{"compound": "HfNb3Sn2", "space_group": "No. 38", "method": "HSE06", "DOS within ~0.2 eV of EF [states/eV per atom]": 0.527}
{"compound": "TiMo4AlC2", "space_group": "P-6m2", "system": "on the lattice of TiNb4AlC2", "method": "HSE06", "DOS within ~0.2 eV of EF [states/eV per atom]": 0.436}
{"compound": "In2Al3PAs4", "space_group": "I-4m2", "system": "at 8 GPa", "method": "r2SCAN", "change in cell volume [%]": -8.832}
{"compound": "Co3Si", "space_group": "No. 225", "method": "optB88-vdW", "enthalpy of formation [eV atom⁻¹]": -0.20}
{"compound": "GeSe", "space_group": "No. 139", "system": "pressure: 2 GPa", "method": "r²SCAN+rVV10", "DOS within ~0.2 eV of EF [states/eV per atom]": 0.148, "mean magnitude of the group velocity on the Fermi surface [10⁵ m/s]": 6.362}
{"compound": "LiCu2VSe2S2", "space_group": "No. 3", "method": "PET-OMat-S (machine-learned potential)", "volume per atom [Å³/atom]": 22.7}
{"compound": "Rb4HCl2Br", "space_group": "P2/m", "method": "r2SCAN", "average Rb-site bond length (6 nearest neighbors) [angstrom]": 3.307}
{"compound": "GaAlB2P4", "space_group": "Amm2", "method": "r2SCAN", "enthalpy of formation [eV atom⁻¹]": -0.31}
{"compound": "Ta3PdZn2", "space_group": "No. 123", "method": "PBEsol", "elastic constant C33 [GPa]": 266.1, "elastic constant C44 [GPa]": 134.6, "νH": 0.312, "longitudinal wave speed cL in a polycrystal [km/s]": 4.642, "polycrystalline shear wave velocity [km/s]": 2.427, "elastic Debye temperature θD [K]": 323.8}
{"compound": "Ta3Pt4Cu", "space_group": "No. 47", "method": "PBEsol", "elastic Debye temperature θD [K]": 314.1}
{"compound": "MgAl2Se4", "space_group": "No. 121", "method": "PET-OMAD-S (machine-learned potential)", "lowest zone-centre optic mode frequency (negative when imaginary) [cm^-1]": 84.59}
{"compound": "Ga3AlP3As", "space_group": "Cm", "method": "HSE06", "theoretical direct band gap [eV]": 2.360}